Simulation summary

Calculations on Mg$_3$HgAu$_2$ (space group P4/mmm, #123) with HSE06 (remark: doubtful: it includes the strain energy of another functional's geometry) yield a formation energy of -0.5 eV/atom.
With TASK, we obtain for gallium(II) sulfide (GaS) (space group R-3m, #166) (under uniaxial strain of +2.4% in the [11-20] direction) a hole eff. mass (directional harmonic avg.) of 0.594 m0.
Calculations on Li$_2$MgNi$_3$H$_9$ (space group P-3m1, #164) (biaxially strained by +1.5% in the (0001) plane) with PET-OMat-S (machine-learned potential) yield an E$_{strain}$ of 1.699 meV per atom and a half-trace of the in-plane stress tensor (compression negative) of 2.619 GPa.
Calculations on Pd$_5$Ag$_2$Te (space group I4mm, #107) (under uniaxial strain of +1.2% in the [001] direction) with HISS yield a cell volume per atom of 17 Å^3/atom.
Calculations on Ga$_2$BPAs$_2$ (space group Imm2, #44) (biaxially strained by +1% in the (001) plane) with PET-OMat-S (machine-learned potential) yield an E$_{strain}$ of 1.818 meV per atom and a half-trace of the in-plane stress tensor (compression negative) of 1.471 GPa.
Calculations on Ga2AsPO6 (space group R3m) with MACE-MPA-0+D3(BJ) (machine-learned potential) yield a lowest zone-center optical phonon frequency (negative if imaginary) of 42.35 1/cm.
With HSE06@PBE, we obtain for Sn$_5$Ge$_3$O$_8$ (space group P4mm, #99) (under biaxial strain of +1.5% in the (001) plane, other dimensions fixed) a theoretical band-gap energy of 1.0 eV.
With r²SCAN, we obtain for Zr2V2S7Se (space group Cm) a N(E) within ~0.4 eV of E$_F$ of 0.291 states/eV per atom, a spin polarization ratio near the Fermi energy of 83.89 % and a largest local magnetic moment (spin contribution) of 1.259 Bohr magnetons.
Calculations on MgPd$_5$Hg$_2$ (space group I4/mmm, #139) with PBEsol yield a bulk modulus K of 149 GPa.
With PET-OMat-S (machine-learned potential), we obtain for Ti$_4$VN$_4$ (space group I4/m, #87) a single-crystal elastic constant C44 of 133.3 GPa, a Poisson's ratio from the Hill-averaged bulk and shear moduli of 0.250, a longitudinal sound speed in the polycrystalline material of 8.919 km/s, a speed of sound (shear waves, polycrystal) of 5.151 km/s and a θ$_D$^el of 781.8 K.
With LDA, we obtain for Zr$_4$TlCdC$_2$ (space group P-6m2, #187) a N(E) within ~0.2 eV of E$_F$ of 0.594 states/eV per atom.
Calculations on Mg4Hg3S6Se (space group R3m) with vdW-DF3-opt1 yield a cell volume per atom of 24 Å^3/atom.